| crystal | space group | case | theory | lowest q = 0 optical phonon frequency ν_opt (minus sign if imaginary) [cm^-1] |
|---|---|---|---|---|
| Al5N2P3 | R3m | -2.4% uniaxial strain along [11-20] | BEEF-vdW | 77.43 |